First-principles data

Formula & Symmetry & Functional & Mean bond length between the Te site and its 4 nearest neighbours [Å] \\
\hline
MgCdZn₂Te₄ & Pm & PBE & 2.761 \\